When Ge_Al-Li_Al in wurtzite AlN (charge 0, spin 1/2, about Cs symmetry, nucleus: N with 4 Al at 1.89 to 1.91 Å, 2.88 Å from the atom with the most spin, mean of 2 alike) is calculated with hybrid DFT (HSE06), the principal ¹⁴N hyperfine value (smallest in size) is 1.02 MHz, the principal ¹⁴N hyperfine value (middle in size) is 1.06 MHz, the principal ¹⁴N hyperfine value (largest in size) is 8.56 MHz and the core-polarization part of the isotropic ¹⁴N hyperfine coupling is -2.33 MHz.

We ran hybrid DFT (HSE06) on Be on Ga's site next to a vacancy of Ga in wurtzite GaN (P63mc) (charge -2, spin 1, about C1 symmetry, nucleus: N with 3 Ga at 1.92 to 1.93 Å, 3.63 Å from the atom with the most spin) and found that its principal ¹⁴N hyperfine value (smallest in size) is -0.68 MHz, its principal ¹⁴N hyperfine value (middle in size) is -0.80 MHz, its principal ¹⁴N hyperfine value (largest in size) is 56.9 MHz and its core-polarization part of the isotropic ¹⁴N hyperfine coupling is -19.6 MHz.